Relaxed structures from a DFT study of interstitial C near the interface of Si4O5N2 on Si(001)

They can include metastable forms and reference structures, such as a clean host or a free molecule. Learned potentials proposed many of the starting structures, and made any amorphous part.

A periodic cell (CH6N22O54Si154, charge +1, net moment 1 μB), relaxed in HSE06:
237
Lattice="11.5491 0 0 0 11.5491 0 -0.5436 -0.5228 28.8671" pbc="T T T"
O 11.173 7.417 0.163
O 3.252 11.299 0.312
O 0.364 11.373 0.263
Si 10.276 11.454 0.496
Si 2.292 3.416 0.628
Si 9.366 3.828 0.556
O 5.24 6.035 0.604
C 2.496 6.755 0.645
Si 4.277 7.338 0.586
Si 4.892 11.212 0.626
Si 5.263 3.272 0.838
Si 9.539 7.499 1.052
Si 1.798 11.363 1.095
Si 1.014 7.611 1.308
Si 9.575 1.803 1.832
O 4.84 8.036 1.927
Si 5.576 5.239 2.035
Si 2.125 5.364 1.983
Si 9.516 9.636 1.989
Si 5.486 1.422 2.125
Si 1.839 1.786 2.246
Si 9.509 5.521 2.198
Si 5.314 9.582 2.271
Si 1.624 9.543 2.458
Si 7.582 1.697 3.255
Si 0.048 5.716 3.291
Si 7.48 9.562 3.312
Si 11.358 1.927 3.423
Si 7.5 5.603 3.401
Si 3.707 1.713 3.628
Si 3.81 5.556 3.582
Si 11.212 9.606 3.644
Si 3.561 9.572 3.788
Si 7.529 3.637 4.717
Si 7.505 7.589 4.708
Si 11.434 3.819 4.804
Si 11.373 7.563 4.808
Si 7.524 11.424 4.763
Si 11.295 0.029 4.87
Si 3.729 3.661 4.935
Si 3.684 7.523 4.912
Si 3.57 -0.081 5.078
Si 9.456 3.733 6.126
Si 9.42 7.539 6.131
Si 9.391 -0.083 6.207
Si 1.758 3.709 6.232
Si 5.678 3.67 6.215
Si 1.726 7.554 6.216
Si 5.644 7.562 6.191
Si 5.623 11.415 6.201
Si 1.62 -0.069 6.3
Si 5.648 5.628 7.549
Si 9.418 5.639 7.533
Si 9.448 9.491 7.505
Si 1.714 1.825 7.636
Si 5.633 1.762 7.582
Si 9.431 1.829 7.56
Si 1.741 5.641 7.588
Si 1.707 9.501 7.551
Si 5.624 9.489 7.553
Si 3.686 1.774 8.916
Si 7.531 1.783 8.947
Si 3.7 5.646 8.915
Si 7.534 5.644 8.944
Si 11.348 5.64 8.927
Si 3.655 9.513 8.871
Si 7.545 9.503 8.908
Si 11.354 9.5 8.909
Si 11.343 1.796 8.957
Si 3.665 7.611 10.25
Si -0.172 -0.145 10.311
Si 3.669 -0.149 10.28
Si 7.538 -0.143 10.315
Si -0.187 3.708 10.297
Si 3.689 3.693 10.26
Si 7.514 3.702 10.278
Si -0.174 7.597 10.27
Si 7.536 7.596 10.275
Si 1.77 3.669 11.627
Si 5.597 3.704 11.631
Si 9.43 3.659 11.619
Si 1.751 7.571 11.647
Si 9.466 7.62 11.625
Si 5.588 7.677 11.603
Si 1.771 -0.156 11.681
Si 5.577 -0.144 11.655
Si 9.463 -0.141 11.684
Si 9.484 5.63 12.84
Si 5.541 5.713 12.841
Si 5.573 1.773 13.011
Si 1.762 5.599 12.954
Si 1.755 1.769 13.054
Si 9.449 1.775 13.054
Si 1.812 9.474 13.071
Si 5.626 9.538 13.104
Si 9.456 9.505 13.072
Si 7.517 5.792 14.034
Si -0.206 5.452 14.24
Si 3.703 5.683 14.3
Si -0.175 1.723 14.434
Si 7.488 1.737 14.377
Si 3.686 1.822 14.43
Si -0.143 9.43 14.392
Si 3.723 9.466 14.518
Si 7.564 9.636 14.511
Si 7.341 3.875 15.276
Si -0.113 7.374 15.524
Si 7.537 7.556 15.585
Si 3.628 3.819 15.736
Si -0.172 -0.224 15.799
Si 3.748 -0.094 15.807
Si -0.251 3.63 15.823
Si 3.753 7.477 15.862
Si 7.631 -0.003 16.048
Si 9.08 3.873 16.737
Si 5.639 4.453 16.793
Si 9.494 7.086 16.767
Si 1.705 6.883 16.912
Si 1.761 0.2 17.008
H 1.742 1.699 17.001
Si 1.72 4.381 17.049
Si 5.797 6.803 16.952
Si 5.59 -0.036 17.307
N 9.301 5.436 17.414
Si 9.692 -0.03 17.466
O 8.314 2.762 17.752
O 1.409 7.84 18.221
O 5.381 10.125 18.215
O 6.057 3.95 18.335
N 5.662 1.353 18.413
N 9.768 7.644 18.404
O 9.471 10.244 18.446
O 10.26 1.122 18.521
O 1.996 3.722 18.536
O 6.303 6.978 18.511
Si 6.919 2.598 18.588
Si 9.712 6.022 18.944
Si 1.866 -0.04 19.343
Si 9.394 8.95 19.41
O 11.144 5.464 19.458
N 3.579 -0.092 19.608
O 3.44 8.679 19.568
Si 4.449 9.953 19.557
Si 1.835 8.382 19.674
Si 4.559 1.331 19.776
N 1.067 1.499 19.934
Si 7.157 7.071 19.887
Si 10.892 1.329 20.018
Si 1.945 3.05 20.013
N 7.816 8.672 20.026
N 1.21 9.999 20.03
O 7.435 2.297 20.083
N 8.507 5.94 20.134
N 3.504 2.533 20.56
O 1.379 7.115 20.672
O 10.394 9.038 20.738
Si 0.472 5.716 20.8
O 5.429 9.713 20.821
O 7.58 -0.311 20.853
O 10.632 0.001 20.889
O 10.172 2.496 20.893
O 1.351 4.311 20.956
H 6.173 6.842 20.95
Si 7.03 9.737 21.09
Si -0.079 10.202 21.149
Si 7.068 1.186 21.224
N 5.389 1.169 21.321
Si 9.048 5.65 21.729
N 10.784 5.88 22.027
H 2.917 0.537 22.077
Si 3.906 1.616 22.054
O 8.678 4.162 22.233
Si 9.278 2.668 22.254
O 8.005 1.675 22.447
O 8.148 6.675 22.605
O 7.327 9.242 22.622
O 0.559 10.382 22.644
Si 7.264 7.796 23.343
O 5.684 7.395 23.415
O 4.014 2.023 23.634
O 10.188 2.424 23.561
H 1.406 4.87 23.644
Si 11.003 6.17 23.706
O 10.806 7.751 24.063
Si 1.033 10.894 24.126
O 2.529 -0.05 24.339
N 0.917 5.475 24.288
H 7.192 4.331 24.417
O 3.276 8.02 24.353
O 9.728 5.538 24.506
O 0.061 0.527 24.633
Si 4.753 7.454 24.73
Si 3.618 1.025 24.891
Si 10.492 1.642 24.931
N 7.861 7.731 24.961
N 0.918 9.472 25.073
N 7.212 4.928 25.232
Si 8.456 6.09 25.34
Si 10.942 8.774 25.31
O 4.907 0.214 25.443
O 4.688 5.972 25.418
Si 2.226 8.486 25.518
O 9.806 9.903 25.469
O 9.207 0.9 25.586
Si 1.433 5.537 25.925
N 5.39 8.53 25.914
O 11.003 2.75 25.988
N 7.264 10.514 26.04
O 3.087 1.96 26.1
Si 7.067 8.799 26.078
Si 5.833 5.12 26.217
O 1.854 7.068 26.238
Si 8.889 11.007 26.244
O 2.556 4.47 26.391
O 2.971 9.395 26.609
Si 5.907 -0.147 26.679
O 10.979 7.933 26.699
N 5.179 3.65 26.817
Si 3.481 3.269 26.992
N 0.081 5.236 26.976
N 8.979 6.179 26.981
Si 4.409 9.025 27.219
O 6.46 1.225 27.341
Si -0.336 3.59 27.334
Si 10.581 6.52 27.346
O 6.409 6.016 27.47
O 7.507 8.377 27.595
O 9.184 11.036 27.843
Si 6.14 2.706 27.943
N 5.084 10.454 27.915
Si 7.732 6.808 27.968
O 0.803 2.833 28.176
O 4.123 7.821 28.261
O 7.529 3.375 28.428
O 9.991 3.628 28.357
H 1.74 5.727 28.571
N 3.276 2.931 28.702

A periodic cell (CH6N22O54Si154), relaxed in HSE06:
237
Lattice="11.5491 0 0 0 11.5491 0 -0.5436 -0.5228 28.8671" pbc="T T T"
O 11.211 7.475 0.127
O 0.368 11.457 0.311
O 3.248 11.31 0.367
Si 10.282 11.487 0.51
Si 2.26 3.567 0.65
Si 9.36 3.85 0.564
O 5.251 5.983 0.58
Si 4.31 7.317 0.585
Si 1.385 8.184 0.578
Si 4.891 11.211 0.645
C 2.574 6.906 0.742
Si 5.238 3.276 0.848
Si 9.625 7.527 1.03
Si 1.797 11.438 1.168
Si 9.564 1.825 1.844
Si 2.075 5.58 1.896
O 5.121 7.99 1.856
Si 5.57 5.242 2.035
Si 9.521 9.653 1.985
Si 5.478 1.426 2.133
Si 9.532 5.552 2.199
Si 1.853 1.89 2.252
Si 5.357 9.557 2.253
Si 1.567 9.548 2.442
Si 7.574 1.713 3.261
Si 0.048 5.649 3.337
Si 7.497 9.592 3.32
Si 11.366 1.916 3.426
Si 7.502 5.622 3.377
Si 3.761 5.529 3.532
Si 3.704 1.708 3.64
Si 11.188 9.58 3.65
Si 3.54 9.517 3.711
Si 7.537 3.661 4.708
Si 7.507 7.601 4.696
Si 11.439 3.797 4.816
Si 11.358 7.534 4.804
Si 7.538 11.441 4.771
Si 11.306 0.007 4.865
Si 3.741 3.663 4.928
Si 3.683 7.49 4.869
Si 3.58 11.413 5.027
Si 9.456 3.739 6.128
Si 9.412 7.543 6.131
Si 9.404 -0.076 6.209
Si 1.774 3.7 6.23
Si 5.685 3.679 6.208
Si 1.731 7.544 6.191
Si 5.635 7.563 6.166
Si 5.619 11.409 6.184
Si 1.643 -0.089 6.279
Si 5.65 5.636 7.539
Si 9.417 5.644 7.535
Si 1.709 9.486 7.537
Si 5.623 9.484 7.539
Si 9.447 9.493 7.503
Si 1.725 1.808 7.619
Si 5.634 1.76 7.564
Si 9.438 1.834 7.56
Si 1.743 5.639 7.578
Si 3.692 1.77 8.907
Si 7.529 1.779 8.937
Si 11.355 1.79 8.948
Si 3.702 5.646 8.907
Si 7.531 5.644 8.941
Si 11.352 5.638 8.921
Si 3.656 9.507 8.861
Si 7.542 9.5 8.901
Si 11.357 9.495 8.9
Si 3.666 7.609 10.245
Si 3.671 -0.154 10.271
Si -0.169 -0.15 10.304
Si 7.537 -0.146 10.308
Si -0.18 3.704 10.288
Si 3.69 3.691 10.251
Si 7.511 3.698 10.27
Si -0.171 7.595 10.265
Si 7.536 7.596 10.272
Si 1.773 3.667 11.623
Si 5.597 3.7 11.626
Si 9.432 3.654 11.608
Si 1.753 7.57 11.644
Si 9.467 7.617 11.621
Si 5.588 7.674 11.6
Si 1.774 -0.159 11.675
Si 5.577 -0.147 11.65
Si 9.464 -0.146 11.677
Si 9.485 5.624 12.833
Si 5.542 5.71 12.837
Si 1.756 1.766 13.05
Si 5.572 1.769 13.007
Si 9.449 1.771 13.047
Si 1.763 5.597 12.951
Si 1.812 9.471 13.069
Si 5.626 9.535 13.101
Si 9.457 9.503 13.069
Si 7.519 5.786 14.03
Si -0.206 5.449 14.237
Si 3.704 5.68 14.297
Si -0.175 1.72 14.43
Si 7.488 1.733 14.373
Si 3.685 1.818 14.427
Si -0.142 9.427 14.391
Si 3.723 9.464 14.516
Si 7.564 9.632 14.508
Si 7.341 3.871 15.274
Si -0.115 7.369 15.523
Si 7.539 7.551 15.582
Si 3.627 3.816 15.733
Si -0.174 -0.226 15.798
Si 3.746 -0.096 15.806
Si -0.253 3.627 15.822
Si 3.754 7.474 15.861
Si 7.628 -0.007 16.048
Si 9.077 3.869 16.738
Si 5.638 4.449 16.79
Si 9.494 7.083 16.768
Si 1.706 6.879 16.911
Si 1.759 0.196 17.009
H 1.74 1.695 17.002
Si 1.72 4.375 17.049
Si 5.799 6.8 16.95
Si 5.586 -0.038 17.308
N 9.296 5.433 17.414
Si 9.69 -0.034 17.467
O 8.309 2.759 17.754
O 1.41 7.837 18.219
O 5.376 10.121 18.215
O 6.053 3.946 18.333
N 5.657 1.349 18.418
N 9.766 7.64 18.405
O 9.47 10.239 18.445
O 10.256 1.118 18.524
O 1.999 3.713 18.534
O 6.307 6.976 18.509
Si 6.914 2.594 18.589
Si 9.708 6.017 18.946
Si 1.863 -0.045 19.344
Si 9.394 8.946 19.413
O 11.141 5.458 19.453
N 3.576 -0.097 19.61
O 3.437 8.674 19.57
Si 4.446 9.948 19.559
Si 1.831 8.377 19.674
Si 4.555 1.327 19.784
N 1.063 1.495 19.934
Si 7.156 7.068 19.89
Si 10.887 1.325 20.023
Si 1.943 3.044 20.014
N 7.815 8.67 20.027
N 1.207 9.994 20.028
O 7.429 2.295 20.085
N 8.504 5.935 20.137
N 3.5 2.527 20.566
O 1.374 7.108 20.667
O 10.395 9.036 20.738
Si 0.463 5.709 20.8
O 5.428 9.709 20.821
O 7.576 -0.314 20.852
O 10.63 -0.005 20.89
O 10.166 2.492 20.895
H 6.165 6.84 20.945
O 1.349 4.308 20.95
Si 7.029 9.733 21.096
Si 7.065 1.184 21.229
Si -0.076 10.199 21.156
N 5.386 1.167 21.327
Si 9.043 5.65 21.737
N 10.779 5.869 22.024
H 2.919 0.528 22.081
Si 3.903 1.611 22.067
O 8.67 4.16 22.235
Si 9.276 2.669 22.262
O 8.003 1.673 22.447
O 8.134 6.68 22.596
O 7.327 9.242 22.625
O 0.573 10.389 22.64
O 5.681 7.404 23.422
Si 7.262 7.798 23.357
O 4.007 2.025 23.642
O 10.185 2.425 23.564
H 1.468 4.998 23.65
Si 11.001 6.196 23.703
O 10.786 7.797 23.959
Si 1.038 10.895 24.135
N 0.905 5.515 24.311
O 2.529 -0.042 24.352
H 7.163 4.349 24.415
O 3.272 8.025 24.36
O 9.723 5.577 24.508
O 0.056 0.526 24.62
Si 4.75 7.465 24.744
Si 3.619 1.034 24.914
Si 10.495 1.644 24.938
N 7.862 7.737 24.97
N 0.909 9.466 25.068
N 7.198 4.935 25.236
Si 10.916 8.774 25.248
O 4.918 0.226 25.444
O 4.685 5.982 25.423
Si 8.444 6.092 25.359
O 9.802 9.92 25.439
Si 2.222 8.489 25.531
O 9.206 0.906 25.589
N 5.392 8.546 25.916
O 11.017 2.744 25.986
Si 1.424 5.551 25.964
O 3.093 1.963 26.124
Si 7.066 8.805 26.093
N 7.266 10.521 26.057
Si 5.822 5.128 26.235
Si 8.894 11.01 26.248
O 1.856 7.082 26.256
O 2.547 4.464 26.366
O 10.907 7.866 26.577
O 2.978 9.418 26.596
Si 5.908 -0.134 26.694
N 5.169 3.658 26.828
Si 3.465 3.288 27.019
N 0.056 5.226 26.968
N 8.952 6.148 27
Si 4.407 9.036 27.229
O 6.467 1.241 27.346
Si -0.337 3.586 27.338
Si 10.557 6.5 27.341
O 6.4 6.033 27.477
O 7.515 8.377 27.603
O 9.213 11.028 27.841
N 5.075 10.475 27.921
Si 6.123 2.716 27.961
Si 7.729 6.807 27.995
O 0.796 2.836 28.184
O 9.964 3.596 28.331
O 4.141 7.837 28.26
H 0.952 8.56 28.285
O 7.502 3.395 28.464
N 3.253 2.964 28.724

A periodic cell (CH6N22O54Si154), relaxed in HSE06:
237
Lattice="11.5491 0 0 0 11.5491 0 -0.5436 -0.5228 28.8671" pbc="T T T"
O 11.217 7.462 0.125
O 0.341 11.458 0.311
O 3.22 11.293 0.352
Si 10.254 11.482 0.506
Si 9.317 3.845 0.564
Si 1.377 8.197 0.582
Si 4.864 11.162 0.649
Si 5.241 3.093 0.699
Si 2.272 3.633 0.67
C 2.653 6.995 0.831
Si 4.354 7.61 0.75
O 5.484 6.449 0.983
Si 9.619 7.523 1.024
Si 1.776 11.45 1.158
Si 9.538 1.821 1.84
O 5.85 4.101 1.829
Si 2.128 5.642 1.94
Si 9.471 9.641 1.979
Si 5.444 1.343 2.102
Si 5.24 9.352 2.092
Si 1.844 1.915 2.234
Si 9.54 5.561 2.21
Si 5.69 5.612 2.364
Si 1.515 9.561 2.44
Si 7.537 1.702 3.241
Si 0.063 5.665 3.349
Si 7.391 9.506 3.253
Si 11.353 1.927 3.413
Si 3.694 1.712 3.619
Si 3.732 5.596 3.646
Si 7.652 5.717 3.587
Si 3.524 9.455 3.645
Si 11.139 9.588 3.652
Si 7.55 3.648 4.734
Si 7.494 11.398 4.712
Si 11.439 3.801 4.817
Si 11.345 7.551 4.821
Si 7.555 7.68 4.823
Si 11.29 0.016 4.859
Si 3.755 3.659 4.94
Si 3.638 7.533 4.955
Si 3.587 11.376 4.965
Si 9.464 3.729 6.147
Si 1.652 -0.1 6.243
Si 9.371 -0.085 6.18
Si 1.777 3.698 6.23
Si 5.694 3.682 6.225
Si 1.69 7.568 6.245
Si 5.625 7.58 6.209
Si 9.449 7.591 6.217
Si 5.604 11.401 6.164
Si 5.63 1.75 7.559
Si 1.729 1.793 7.603
Si 9.43 1.816 7.558
Si 1.733 5.635 7.59
Si 5.642 5.638 7.559
Si 9.415 5.644 7.552
Si 1.695 9.515 7.564
Si 5.615 9.505 7.563
Si 9.464 9.537 7.551
Si 3.688 1.768 8.905
Si 7.524 1.776 8.938
Si 11.357 1.775 8.94
Si 3.692 5.649 8.919
Si 11.347 5.635 8.938
Si 3.647 9.52 8.88
Si 7.539 9.516 8.919
Si 11.363 9.528 8.945
Si 7.527 5.648 8.955
Si -0.165 -0.129 10.34
Si 3.667 -0.143 10.286
Si 7.534 -0.136 10.326
Si -0.184 3.692 10.287
Si 3.685 3.688 10.254
Si 7.505 3.696 10.274
Si -0.173 7.601 10.275
Si 3.66 7.615 10.254
Si 7.533 7.603 10.282
Si 9.429 3.65 11.611
Si 1.769 3.664 11.627
Si 5.591 3.7 11.63
Si 9.464 7.622 11.63
Si 5.584 7.679 11.607
Si 1.778 -0.147 11.699
Si 5.573 -0.14 11.663
Si 9.46 -0.135 11.695
Si 1.749 7.574 11.655
Si 9.483 5.623 12.834
Si 5.537 5.712 12.84
Si 5.567 1.776 13.018
Si 1.759 5.597 12.954
Si 1.756 1.775 13.068
Si 9.444 1.779 13.063
Si 1.811 9.476 13.081
Si 5.622 9.54 13.109
Si 9.454 9.508 13.078
Si 7.516 5.787 14.031
Si -0.209 5.45 14.241
Si 3.7 5.682 14.302
Si -0.178 1.726 14.441
Si 7.482 1.738 14.384
Si 3.685 1.825 14.442
Si -0.145 9.432 14.399
Si 3.721 9.468 14.526
Si 7.561 9.637 14.515
Si 7.335 3.876 15.282
Si -0.116 7.372 15.525
Si 7.536 7.554 15.582
Si 3.626 3.822 15.743
Si -0.176 -0.221 15.807
Si 3.744 -0.092 15.816
Si -0.255 3.632 15.83
Si 3.75 7.476 15.865
Si 7.626 -0.002 16.056
Si 9.074 3.873 16.742
Si 5.635 4.455 16.799
Si 9.491 7.088 16.767
Si 1.703 6.883 16.916
Si 1.758 0.2 17.017
H 1.739 1.699 17.011
Si 5.796 6.804 16.951
Si 1.717 4.38 17.057
Si 5.585 -0.033 17.317
N 9.294 5.438 17.413
Si 9.688 -0.026 17.473
O 8.307 2.766 17.761
O 1.407 7.846 18.221
O 5.375 10.126 18.222
O 6.051 3.952 18.342
N 5.656 1.354 18.426
N 9.765 7.646 18.404
O 10.253 1.128 18.53
O 1.998 3.715 18.54
O 6.304 6.983 18.508
O 9.469 10.245 18.45
Si 6.912 2.6 18.598
Si 9.708 6.022 18.944
Si 1.862 -0.041 19.352
O 11.142 5.462 19.448
Si 9.392 8.95 19.413
N 3.575 -0.093 19.618
O 3.436 8.679 19.575
Si 4.445 9.952 19.566
Si 1.829 8.382 19.678
Si 4.554 1.331 19.792
N 1.061 1.497 19.942
Si 7.155 7.072 19.887
Si 10.885 1.33 20.029
Si 1.941 3.046 20.02
N 7.813 8.673 20.026
N 1.205 9.998 20.034
O 7.429 2.301 20.093
N 8.502 5.936 20.13
N 3.498 2.531 20.573
O 1.372 7.111 20.668
O 10.392 9.037 20.739
Si 0.462 5.711 20.798
O 5.428 9.712 20.827
O 7.573 -0.308 20.852
O 10.622 -0.004 20.888
O 10.17 2.494 20.91
H 6.165 6.841 20.943
O 1.346 4.31 20.954
Si 7.03 9.738 21.096
Si 7.065 1.188 21.235
Si -0.083 10.202 21.157
N 5.386 1.173 21.336
Si 9.039 5.649 21.729
N 10.774 5.869 22.017
H 2.921 0.529 22.086
Si 3.901 1.615 22.075
O 8.663 4.163 22.233
Si 9.275 2.673 22.272
O 8.005 1.672 22.454
O 8.133 6.682 22.586
O 7.334 9.247 22.623
O 0.559 10.396 22.643
Si 7.261 7.799 23.346
O 5.678 7.411 23.4
O 3.996 2.031 23.65
O 10.176 2.445 23.584
H 1.417 4.927 23.656
Si 10.997 6.196 23.693
O 10.789 7.796 23.956
Si 1.021 10.903 24.137
O 2.51 -0.032 24.349
N 0.901 5.513 24.297
O 3.261 8.029 24.341
H 7.155 4.366 24.385
O 9.724 5.574 24.502
O 0.044 0.536 24.624
Si 4.742 7.474 24.718
Si 3.607 1.031 24.915
Si 10.483 1.651 24.953
N 7.863 7.727 24.958
N 0.899 9.472 25.067
N 7.198 4.935 25.218
Si 10.91 8.776 25.243
Si 8.445 6.087 25.35
O 4.895 0.197 25.425
O 4.683 5.99 25.395
O 9.799 9.924 25.425
Si 2.216 8.494 25.517
O 9.194 0.905 25.59
Si 1.412 5.556 25.949
N 5.388 8.555 25.884
O 11.005 2.737 26.018
N 7.266 10.495 26.029
O 3.096 1.955 26.14
Si 7.063 8.786 26.078
Si 5.818 5.136 26.206
O 1.835 7.089 26.238
Si 8.883 11.004 26.238
O 2.538 4.469 26.339
O 10.886 7.873 26.576
O 2.977 9.423 26.578
Si 5.91 -0.161 26.656
N 5.167 3.66 26.772
Si 3.466 3.307 26.994
N 0.052 5.234 26.97
N 8.941 6.141 26.995
O 6.542 1.226 27.203
Si 4.411 9.041 27.202
Si 10.545 6.504 27.337
Si -0.354 3.601 27.36
O 6.383 6.002 27.48
O 7.491 8.356 27.593
Si 6.135 2.664 27.847
O 9.191 11.014 27.834
N 5.072 10.475 27.913
Si 7.711 6.787 27.993
O 0.792 2.886 28.218
O 4.16 7.805 28.192
H 0.941 8.544 28.267
O 7.468 3.369 28.445
O 9.941 3.616 28.35
N 3.265 3.05 28.719

A periodic cell (CH6N22O54Si154, charge -1, net moment 1 μB), relaxed in HSE06:
237
Lattice="11.5491 0 0 0 11.5491 0 -0.5436 -0.5228 28.8671" pbc="T T T"
O 10.93 7.265 0.146
Si 9.408 3.783 0.529
O 3.21 11.22 0.548
O 5.193 6.025 0.588
O 0.398 11.196 0.597
Si 10.3 11.366 0.628
Si 1.799 0.524 0.699
Si 5.009 3.326 0.695
Si 4.522 7.492 0.686
Si 4.875 11.245 0.709
Si 9.496 7.395 1.003
Si 2.229 7.315 1.092
C 1.731 3.622 1.562
Si 9.548 1.767 1.868
O 5.488 8.062 1.866
Si 5.38 5.191 2.029
Si 9.521 9.514 2.007
Si 5.37 1.534 2.096
Si 1.722 5.29 2.244
Si 9.387 5.457 2.219
Si 5.496 9.641 2.332
Si 1.715 2.044 2.455
Si 1.788 9.148 2.455
Si 7.505 1.721 3.237
Si 7.354 5.541 3.381
Si 7.581 9.599 3.421
Si 11.33 5.563 3.544
Si 11.311 9.416 3.547
Si 11.249 1.796 3.557
Si 3.629 5.581 3.582
Si 3.65 1.727 3.689
Si 3.644 9.555 3.759
Si 7.463 3.623 4.748
Si 7.462 7.549 4.709
Si 7.533 -0.081 4.805
Si 11.302 3.683 4.941
Si 3.676 7.522 4.928
Si 11.297 7.495 4.891
Si 11.308 11.385 4.855
Si 3.694 3.688 4.967
Si 3.608 11.435 5.073
Si 9.351 3.68 6.221
Si 1.702 7.526 6.221
Si 5.626 7.537 6.219
Si 9.342 7.514 6.186
Si 5.628 11.393 6.233
Si 9.408 11.403 6.222
Si 1.714 3.675 6.262
Si 5.629 3.657 6.255
Si 1.637 11.416 6.282
Si 5.605 1.738 7.606
Si 1.697 1.769 7.629
Si 9.412 1.76 7.597
Si 1.716 5.617 7.603
Si 5.629 5.611 7.585
Si 9.37 5.613 7.583
Si 1.684 9.463 7.564
Si 5.607 9.463 7.577
Si 9.377 9.457 7.55
Si 3.656 1.736 8.93
Si 3.672 5.622 8.933
Si 11.322 5.622 8.942
Si 3.629 9.483 8.884
Si 11.32 9.478 8.912
Si 7.504 1.732 8.97
Si 11.335 1.764 8.969
Si 7.499 5.621 8.992
Si 7.5 9.478 8.96
Si 3.642 -0.181 10.294
Si 11.35 -0.172 10.322
Si 3.665 3.663 10.266
Si 7.496 3.663 10.292
Si 11.35 3.684 10.3
Si 3.639 7.588 10.265
Si 7.503 7.571 10.316
Si 11.349 7.581 10.279
Si 7.497 -0.171 10.355
Si 9.417 3.636 11.623
Si 1.752 3.65 11.635
Si 5.575 3.673 11.637
Si 9.446 7.604 11.64
Si 5.554 7.656 11.626
Si 1.744 -0.179 11.69
Si 5.539 -0.168 11.682
Si 9.439 -0.161 11.697
Si 1.724 7.557 11.656
Si 9.468 5.609 12.84
Si 5.517 5.686 12.844
Si 5.546 1.753 13.026
Si 1.743 5.583 12.956
Si 1.733 1.751 13.057
Si 9.431 1.759 13.059
Si 1.785 9.457 13.083
Si 5.598 9.517 13.124
Si 9.437 9.489 13.083
Si 7.498 5.779 14.027
Si -0.223 5.442 14.239
Si 3.682 5.665 14.303
Si -0.194 1.714 14.435
Si 7.47 1.724 14.378
Si 3.659 1.809 14.437
Si -0.167 9.423 14.406
Si 3.694 9.451 14.527
Si 7.546 9.622 14.516
Si 7.323 3.866 15.267
Si -0.131 7.362 15.524
Si 7.523 7.541 15.582
Si 3.606 3.806 15.741
Si -0.194 -0.223 15.807
Si 3.722 -0.107 15.807
Si -0.266 3.623 15.817
Si 3.734 7.463 15.862
Si 7.624 -0.016 16.045
Si 9.069 3.87 16.719
Si 5.622 4.449 16.781
Si 9.479 7.073 16.765
Si 5.781 6.797 16.946
Si 1.688 6.876 16.909
Si 1.739 0.198 17.009
H 1.727 1.698 17.001
Si 1.697 4.377 17.045
Si 5.581 -0.044 17.278
N 9.282 5.426 17.412
Si 9.681 -0.024 17.481
O 8.305 2.748 17.721
O 1.402 7.849 18.209
O 5.377 10.121 18.195
O 6.052 3.953 18.322
N 5.652 1.36 18.363
N 9.761 7.633 18.397
O 9.482 10.232 18.44
O 1.965 3.717 18.53
O 6.288 6.976 18.502
O 10.232 1.122 18.553
Si 6.911 2.597 18.557
Si 9.694 6.011 18.944
Si 1.848 -0.041 19.338
O 11.13 5.455 19.448
Si 9.393 8.939 19.403
Si 4.444 9.957 19.537
N 3.567 -0.092 19.565
O 3.437 8.681 19.557
Si 4.548 1.334 19.719
Si 1.83 8.382 19.665
N 1.049 1.496 19.942
Si 7.141 7.074 19.881
O 7.436 2.311 20.048
Si 1.925 3.048 20.008
N 7.807 8.676 20.001
N 1.204 9.996 20.024
Si 10.874 1.322 20.052
N 8.485 5.939 20.128
N 3.496 2.529 20.515
O 1.377 7.11 20.651
O 10.393 9.024 20.727
O 7.592 -0.29 20.787
Si 0.451 5.722 20.797
O 5.432 9.733 20.796
O 10.628 -0.018 20.905
O 10.167 2.482 20.943
O 1.329 4.31 20.948
H 6.144 6.857 20.932
Si 7.036 9.763 21.056
N 5.39 1.156 21.244
Si 7.069 1.197 21.183
Si -0.08 10.183 21.158
Si 9.023 5.681 21.738
H 2.912 0.524 22.017
Si 3.916 1.59 21.994
N 10.759 5.933 22.001
O 8.662 4.183 22.225
Si 9.255 2.685 22.297
O 7.972 1.69 22.426
O 8.103 6.737 22.555
O 7.356 9.312 22.588
O 0.572 10.344 22.638
Si 7.256 7.873 23.33
O 5.663 7.533 23.376
O 4.093 1.971 23.554
O 10.117 2.453 23.63
H 1.274 4.841 23.672
Si 10.98 6.26 23.683
O 10.792 7.835 24.051
Si 1.03 10.899 24.12
N 0.892 5.583 24.24
O 2.548 -0.072 24.277
H 7.175 4.414 24.296
O 3.269 8.158 24.349
O 9.683 5.611 24.418
O 0.064 0.559 24.546
Si 4.744 7.578 24.708
Si 3.645 1.005 24.821
N 7.853 7.81 24.933
Si 10.539 1.677 24.989
N 7.172 5.026 25.096
N 0.898 9.522 25.119
O 4.671 6.075 25.336
Si 8.433 6.149 25.297
Si 10.925 8.798 25.361
O 4.913 0.225 25.453
Si 2.223 8.553 25.546
O 9.801 9.942 25.501
O 9.291 0.937 25.716
O 3.062 2.04 25.891
Si 1.385 5.61 25.895
N 5.396 8.647 25.89
O -0.388 2.767 25.985
Si 5.813 5.186 26.105
Si 7.08 8.863 26.088
N 7.295 10.584 26.13
O 2.556 4.534 26.168
O 1.848 7.125 26.203
Si 8.937 11.037 26.35
Si 5.905 -0.083 26.725
N 5.203 3.697 26.673
O 10.926 7.922 26.709
O 2.968 9.429 26.664
Si 3.505 3.351 26.758
N 0.061 5.282 26.949
N 8.917 6.174 26.919
Si 4.435 9.107 27.233
O 6.432 1.307 27.348
Si -0.166 3.608 27.375
O 6.345 6.043 27.385
Si 10.509 6.51 27.408
O 7.494 8.376 27.583
Si 6.085 2.797 27.935
Si 7.676 6.784 27.941
O 9.307 10.988 27.93
N 5.049 10.546 27.956
O 10.054 3.466 28.31
O 4.283 7.89 28.266
O 1.204 1.088 28.353
N 3.164 2.997 28.387
O 7.503 3.386 28.47
H 1.198 7.108 28.605
Si 1.484 2.693 28.718
